## Ir1 Rh5 W2 (space group #38)
MS-B86bl results
formation energy: -0.3 eV/atom

## In5P3S3 (space group Pmm2)
PET-OMat-S (machine-learned potential) results
formation energy: -0.4 eV/atom

## Al2 Cu4 Sr3 (space group #12)
DFT-PBEsol results
formation energy: -0.2 eV/atom

## As1 Cu1 K1 Rb1 (space group #40)
DFT-PBEsol results
formation energy: -0.3 eV/atom

## Fe3 Ni6 Pd1 (space group #11)
PET-OMat-S (machine-learned potential) results
formation energy: 0.0 eV/atom

## Hf2 Zn1 (space group #139)
PET-OMat-S (machine-learned potential) results
formation energy: -0.2 eV/atom

## Al1 Co2 Cu2 (space group #139)
DFT (LDA) results
formation energy: -0.1 eV/atom

## Ge1 Pt1 Yb1 (space group #62)
TM results
remark: doubtful: it includes the strain energy of another functional's geometry
formation energy: -1.1 eV/atom

## Al8 Ga1 N10 Sc1 (space group #12)
DFT-r2SCAN results
formation energy: -1.4 eV/atom

## ZrTeSe4 (space group P2/m), sheet, 1 layer
DFT (LDA) results
remark: doubtful: it includes the strain energy of another functional's geometry
formation energy: -0.6 eV/atom

## Cd3 Mg1 Pd18 Ta2 (space group #107)
DFT-r2SCAN results
formation energy: -0.4 eV/atom

## Hf1 S8 Sn1 V2 (space group #6), two-dimensional crystal, layer number N = 1
HSE06+D3(BJ) results
remark: doubtful: it includes the strain energy of another functional's geometry
formation energy: -1.0 eV/atom

## Li1 Nb1 Os1 Sn1 (space group #216)
DFT-HSE06 results
remark: doubtful: it includes the strain energy of another functional's geometry
formation energy: -0.4 eV/atom

## Bi3 In1 Se8 Sn2 (space group #12)
SevenNet-0 (machine-learned potential) results
formation energy: -0.4 eV/atom

## C6 Ge1 Si5 Sn2 (space group #8)
DFT-r2SCAN results
formation energy: 0.2 eV/atom

## Cd4 Hg1 S3 Te2 (space group #8)
SCAN+rVV10 results
remark: doubtful: it includes the strain energy of another functional's geometry
formation energy: -0.5 eV/atom

## Cu1 O3 Sr2 (space group #71)
DFT-PBEsol results
formation energy: -2.2 eV/atom

## Co6Ga4Sn3Ge (space group C2)
DFT-r2SCAN results
formation energy: 0.0 eV/atom

## Al1 Na1 Si1 (space group #129)
DFT-r2SCAN results
formation energy: -0.2 eV/atom

## V5Mo2 (space group C2/m)
DFT-r2SCAN results
formation energy: -0.1 eV/atom

## Pb1 Po2 Sn1 (space group #166)
MS0 results
remark: doubtful: it includes the strain energy of another functional's geometry
formation energy: -0.2 eV/atom

## Al12 Ni1 (space group #204)
MACE-MPA-0 (machine-learned potential) results
formation energy: -0.1 eV/atom

## As1 B1 Ba1 Ir2 (space group #107)
DFT-HSE06 results
remark: doubtful: it includes the strain energy of another functional's geometry
formation energy: -0.7 eV/atom

## TaRh2Al (space group I4/mmm)
DFT-PBEsol results
formation energy: -0.7 eV/atom